Calculated properties

## CaPb2PtO6 (Cmmm)
r2SCAN meta-GGA results
opaque-surface solar absorptance α_sol: 75 %
VLT (10 nm film): 65 %
bandwidth of hyperbolic dispersion: 0.00 eV
average imaginary part of the interband relative permittivity (800–2500 nm): 5.2

## Sn3Se2S (Immm)
r2SCAN+rVV10 results
opaque-surface solar absorptance α_sol: 43 %
VLT (10 nm film): 11 %
bandwidth of hyperbolic dispersion: 0.00 eV
average imaginary part of the interband relative permittivity (800–2500 nm): 21

## Rb3Ag4Br9 (R-3m)
r2SCAN+rVV10 results
opaque-surface solar absorptance α_sol: 74 %
VLT (10 nm film): 94 %
bandwidth of hyperbolic dispersion: 0.00 eV
average imaginary part of the interband relative permittivity (800–2500 nm): 6.1

## AuGeSiP3 (Cm)
r2SCAN meta-GGA results
opaque-surface solar absorptance α_sol: 59 %
VLT (10 nm film): 27 %
bandwidth of hyperbolic dispersion: 0.07 eV
average imaginary part of the interband relative permittivity (800–2500 nm): 3.3

## Sr3CaSi8 (R32)
r2SCAN meta-GGA results
opaque-surface solar absorptance α_sol: 52 %
VLT (10 nm film): 18 %
bandwidth of hyperbolic dispersion: 0.00 eV
average imaginary part of the interband relative permittivity (800–2500 nm): 5.3

## alpha-BaAl2Ge2
r2SCAN meta-GGA results
opaque-surface solar absorptance α_sol: 52 %
VLT (10 nm film): 14 %
bandwidth of hyperbolic dispersion: 0.00 eV
average imaginary part of the interband relative permittivity (800–2500 nm): 4.2

## SrAl2Ge2 (Pnma)
r2SCAN meta-GGA results
opaque-surface solar absorptance α_sol: 52 %
VLT (10 nm film): 16 %
bandwidth of hyperbolic dispersion: 0.00 eV
average imaginary part of the interband relative permittivity (800–2500 nm): 2.4

## Ba3CaSn3 (Cmcm)
r2SCAN meta-GGA results
opaque-surface solar absorptance α_sol: 55 %
VLT (10 nm film): 28 %
bandwidth of hyperbolic dispersion: 0.00 eV
average imaginary part of the interband relative permittivity (800–2500 nm): 11

## YPdSb (P63mc)
r2SCAN meta-GGA results
opaque-surface solar absorptance α_sol: 56 %
VLT (10 nm film): 23 %
bandwidth of hyperbolic dispersion: 0.00 eV
average imaginary part of the interband relative permittivity (800–2500 nm): 11

## La2Pd2Se (R-3m)
r2SCAN+rVV10 results
opaque-surface solar absorptance α_sol: 56 %
VLT (10 nm film): 41 %
bandwidth of hyperbolic dispersion: 0.00 eV
average imaginary part of the interband relative permittivity (800–2500 nm): 19

## SrMn2Si2 (I4/mmm)
r2SCAN meta-GGA results
opaque-surface solar absorptance α_sol: 55 %
VLT (10 nm film): 21 %
bandwidth of hyperbolic dispersion: 0.00 eV
average imaginary part of the interband relative permittivity (800–2500 nm): 11

## Ca2SiN2 (Cmce)
r2SCAN meta-GGA results
opaque-surface solar absorptance α_sol: 71 %
VLT (10 nm film): 82 %
bandwidth of hyperbolic dispersion: 1.36 eV
average imaginary part of the interband relative permittivity (800–2500 nm): 2.0